Calculated properties

r2SCAN with semicore states run on a-Ga-Zn-O (cation ratio Ga:Zn = 1:5), Zn atom (bonded to 4 O at 1.94 to 2.01 Å) (the higher in coupling of 2 such), sample 5, generated by quenching, no defect introduced (remark: such values missed their lab check; a learned potential made the glass) finished: zinc-67 quadrupolar coupling C_Q = 17.0 MHz
HSE06 on r2SCAN geometries run on amorphous indium gallium zinc oxide with an atomic ratio of In:Ga:Zn = 1:3:6, Zn atom (bonded to 5 O; to 4 O without the defect; 3.43 Å from the defect) at an O vacancy with one H 4.0 Å away (charge -1; as H on metal; the missing O was bonded to 2 Ga and 2 Zn; the metals nearest to the vacant site are Ga at 1.3 Å, Zn at 1.8 Å, Zn at 2.0 Å, Zn at 3.1 Å and Ga at 3.6 Å) (remark: such values missed their lab check; a learned potential made the glass; metals trap two of the electrons, and in HSE06 such forms are almost never as stable as charge +1; includes a lasting rearrangement of the glass) finished: zinc-67 quadrupolar coupling C_Q = 17.8 MHz
r²SCAN run on amorphous indium gallium zinc oxide with an atomic ratio of In:Ga:Zn = 2:1:3, Zn atom (bonded to 4 O; 3.59 Å from the defect) at an O vacancy (charge +2; the missing O was bonded to 2 Ga and 2 Zn; nearest metals Ga at 1.9 Å, Zn at 2.4 Å, Ga at 2.4 Å, Zn at 2.5 Å and Zn at 3.6 Å) (remark: such values missed their lab check; a learned potential made the glass; includes a lasting rearrangement of the glass) finished: zinc-67 quadrupolar coupling C_Q = 18.0 MHz, asymmetry η_Q of the quadrupole coupling tensor = 0.62
HSE06 on r2SCAN geometries run on a-Ga-Zn-O (cation ratio Ga:Zn = 1:2), Zn atom (bonded to 4 O; 3.53 Å from the defect) at an O vacancy (charge 0; the missing O was bonded to 2 Ga and 2 Zn; nearest metals Ga at 1.5 Å, Zn at 1.5 Å, Ga at 1.9 Å, Zn at 2.9 Å and Ga at 3.5 Å) (remark: such values missed their lab check; a learned potential made the glass) finished: zinc-67 quadrupolar coupling C_Q = 36.3 MHz
r²SCAN run on a-In-Zn-O (cation ratio In:Zn = 1:2), Zn atom (with a share of the trapped electrons; neighbours O at 1.98, 2.03 and 2.19 Å; nearest metal Zn at 2.60 Å; 1.46 Å from the defect) at an O vacancy with one H 2.9 Å away (charge -1; as H on metal; the missing O was bonded to 4 Zn; the metals nearest to the vacant site are Zn at 1.5 Å, Zn at 1.6 Å, Zn at 1.8 Å, Zn at 2.3 Å and Zn at 3.2 Å) (remark: such values missed their lab check; a learned potential made the glass; it may ionize in a larger cell; metals trap two of the electrons, and in HSE06 such forms are almost never as stable as charge +1; the sign means little, as η is near 1) finished: zinc-67 quadrupolar coupling C_Q = 15.0 MHz, asymmetry η_Q of the quadrupole coupling tensor = 0.96
LAK on r2SCAN geometries run on amorphous indium gallium zinc oxide with an atomic ratio of In:Ga:Zn = 1:2:1, Zn atom (bonded to 4 O; 3.24 Å from the defect) at an O vacancy holding one H (charge -1; as H on metal; the missing O was bonded to 1 In, 1 Ga and 1 Zn; nearest metals Ga at 1.6 Å, Zn at 1.7 Å, In at 2.5 Å, Zn at 3.2 Å and Ga at 3.2 Å) (remark: such values missed their lab check; a learned potential made the glass; metals trap two of the electrons, and in HSE06 such forms are almost never as stable as charge +1) finished: zinc-67 quadrupolar coupling C_Q = 27.1 MHz
HSE06 on r2SCAN geometries run on amorphous Ga-Zn oxide (Ga:Zn = 2:1), Zn atom (bonded to 4 O; 3.54 Å from the defect) at an O vacancy (charge +2; the missing O was bonded to 2 Ga and 1 Zn; nearest metals Ga at 2.3 Å, Zn at 2.3 Å, Ga at 2.4 Å, Ga at 3.1 Å and Ga at 3.4 Å) (remark: such values missed their lab check; a learned potential made the glass) finished: zinc-67 quadrupolar coupling C_Q = -22.8 MHz
HSE06 on r2SCAN geometries run on amorphous Ga-Zn oxide (Ga:Zn = 1:1), Zn atom (bonded to 4 O and 1 H; to 5 O without the defect; 1.69 Å from the defect) at interstitial H (charge -1; as H on metal; nearest metals Zn at 1.7 Å, Zn at 1.7 Å, Ga at 3.1 Å, Ga at 3.2 Å and Ga at 3.4 Å) (remark: such values missed their lab check; a learned potential made the glass; usually not the lowest form at this charge) finished: zinc-67 quadrupolar coupling C_Q = 23.5 MHz
LAK on r2SCAN geometries run on amorphous indium gallium zinc oxide with an atomic ratio of In:Ga:Zn = 1:1:4, Zn atom (bonded to 4 O at 1.95 to 1.99 Å), sample 5, generated by quenching, no defect introduced (remark: such values missed their lab check; a learned potential made the glass) finished: zinc-67 quadrupolar coupling C_Q = 17.2 MHz
r2SCAN with semicore states run on a-In-Zn-O (cation ratio In:Zn = 1:5), Zn atom (bonded to 4 O at 1.93 to 2.00 Å), sample 5, generated by quenching, no defect introduced (remark: such values missed their lab check; a learned potential made the glass) finished: zinc-67 quadrupolar coupling C_Q = -16.3 MHz
LAK on r2SCAN geometries run on amorphous-phase InGaZnO4, Zn atom (bonded to 4 O; 2.58 Å from the defect) at an O vacancy with one H 2.3 Å away (charge -1; as H on metal; the missing O was bonded to 3 In and 1 Ga; the metals nearest to the vacant site are In at 1.9 Å, In at 1.9 Å, Ga at 2.1 Å, In at 2.6 Å and Ga at 3.6 Å) (remark: such values missed their lab check; a learned potential made the glass; it may ionize in a larger cell; metals trap two of the electrons, and in HSE06 such forms are almost never as stable as charge +1) finished: zinc-67 quadrupolar coupling C_Q = 31.1 MHz
HSE06 on r2SCAN geometries run on amorphous indium gallium zinc oxide with an atomic ratio of In:Ga:Zn = 1:1:2, Zn atom (bonded to 4 O; 3.62 Å from the defect) at an O vacancy (charge +2; the missing O was bonded to 2 Ga and 1 Zn; nearest metals Zn at 2.6 Å, Ga at 2.9 Å, Ga at 3.0 Å, Zn at 3.1 Å and Zn at 3.2 Å) (remark: such values missed their lab check; a learned potential made the glass; includes a lasting rearrangement of the glass) finished: zinc-67 quadrupolar coupling C_Q = -9.0 MHz
HSE06 on r2SCAN geometries run on a-In-Zn-O (cation ratio In:Zn = 1:3), Zn atom (neighbours O at 1.99, 2.03, 2.03 and 2.06 Å; nearest metal Zn at 2.78 Å; 2.34 Å from the defect) at interstitial H (charge +1; as a hydroxyl; nearest metals Zn at 2.3 Å, Zn at 2.4 Å, Zn at 2.5 Å, Zn at 2.8 Å and In at 3.3 Å) (remark: such values missed their lab check; a learned potential made the glass; includes a lasting rearrangement of the glass) finished: zinc-67 quadrupolar coupling C_Q = -11.2 MHz, asymmetry η_Q of the quadrupole coupling tensor = 0.74
r²SCAN run on a-In-Zn-O (cation ratio In:Zn = 1:1), Zn atom (bonded to 5 O; to 4 O without the defect; 3.45 Å from the defect) at an O vacancy with one H 4.6 Å away (charge -1; as H on metal; the missing O was bonded to 3 In and 1 Zn; the metals nearest to the vacant site are In at 1.7 Å, In at 2.3 Å, In at 2.5 Å, In at 2.5 Å and Zn at 3.5 Å) (remark: such values missed their lab check; a learned potential made the glass; it may ionize in a larger cell; metals trap two of the electrons, and in HSE06 such forms are almost never as stable as charge +1) finished: zinc-67 quadrupolar coupling C_Q = -8.5 MHz, asymmetry η_Q of the quadrupole coupling tensor = 0.68
LAK on r2SCAN geometries run on amorphous In-Zn oxide (In:Zn = 2:1), Zn atom (bonded to 4 O at 1.88 to 1.98 Å), defect-free, quenched sample 8 (remark: such values missed their lab check; a learned potential made the glass; the sign means little, as η is near 1) finished: zinc-67 quadrupolar coupling C_Q = 16.0 MHz
r²SCAN run on amorphous In-Zn oxide (In:Zn = 5:1), Zn atom (bonded to 4 O; to 5 O without the defect; 3.29 Å from the defect) at interstitial H (charge -1; as H on metal; nearest metals In at 1.8 Å, Zn at 1.9 Å, In at 2.8 Å, Zn at 2.9 Å and In at 2.9 Å) (remark: such values missed their lab check; a learned potential made the glass; usually not the lowest form at this charge) finished: zinc-67 quadrupolar coupling C_Q = -16.6 MHz, asymmetry η_Q of the quadrupole coupling tensor = 0.50
LAK on r2SCAN geometries run on amorphous indium gallium zinc oxide with an atomic ratio of In:Ga:Zn = 5:1:6, Zn atom (bonded to 4 O; 3.65 Å from the defect) at an O vacancy holding one H (charge +1; as H on metal; the missing O was bonded to 2 In and 2 Zn; nearest metals In at 1.8 Å, In at 2.1 Å, Zn at 2.4 Å, Zn at 2.7 Å and Zn at 2.9 Å) (remark: such values missed their lab check; a learned potential made the glass; includes a lasting rearrangement of the glass) finished: zinc-67 quadrupolar coupling C_Q = -20.8 MHz
LAK on r2SCAN geometries run on amorphous indium gallium zinc oxide with an atomic ratio of In:Ga:Zn = 1:4:1, Zn atom (bonded to 5 O at 2.02 to 2.16 Å), sample 7, generated by quenching, no defect introduced (remark: such values missed their lab check; a learned potential made the glass) finished: zinc-67 quadrupolar coupling C_Q = 22.5 MHz
r²SCAN run on amorphous indium gallium zinc oxide with an atomic ratio of In:Ga:Zn = 3:1:1, Zn atom (bonded to 3 O; to 4 O without the defect; 3.44 Å from the defect) at an O vacancy holding two H (charge +2; as one H on metal and a hydroxyl; the missing O was bonded to 2 In and 1 Ga; nearest metals Ga at 1.7 Å, In at 2.3 Å, In at 2.9 Å, In at 3.3 Å and Zn at 3.4 Å) (remark: such values missed their lab check; a learned potential made the glass; includes a lasting rearrangement of the glass) finished: zinc-67 quadrupolar coupling C_Q = 46.2 MHz, asymmetry η_Q of the quadrupole coupling tensor = 0.18
HSE06 on r2SCAN geometries run on amorphous indium gallium zinc oxide with an atomic ratio of In:Ga:Zn = 5:1:3, Zn atom (bonded to 3 O; 3.88 Å from the defect) at an O vacancy holding one H (charge -1; as H on metal; the missing O was bonded to 2 In, 1 Ga and 1 Zn; nearest metals Ga at 1.8 Å, In at 2.1 Å, In at 2.2 Å, Zn at 2.2 Å and In at 3.5 Å) (remark: such values missed their lab check; a learned potential made the glass; it may ionize in a larger cell; metals trap two of the electrons, and in HSE06 such forms are almost never as stable as charge +1) finished: zinc-67 quadrupolar coupling C_Q = 56.6 MHz